Calculated properties

- Ag2TiTeO6 in R3, 300 K: DFT-r2SCAN frequency below which phonons contribute 50% of κ_L in 100 nm grains 58 cm-1, frequency below which phonons contribute 90% of κ_L in 100 nm grains 311 cm-1
- MgMn2O4 in I4_1/amd, 600 K: r2SCAN+U frequency below which phonons contribute 50% of κ_L in 100 nm grains 103 cm-1, frequency below which phonons contribute 90% of κ_L in 100 nm grains 395 cm-1
- SrGeIrO6 in P-31c, 300 K: DFT-r2SCAN frequency below which phonons contribute 50% of κ_L in 100 nm grains 74 cm-1, frequency below which phonons contribute 90% of κ_L in 100 nm grains 167 cm-1
- Zn2GaSbO6 in R3, at 300 K: DFT-r2SCAN frequency below which phonons contribute 50% of κ_L in 100 nm grains 86 cm-1, frequency below which phonons contribute 90% of κ_L in 100 nm grains 250 cm-1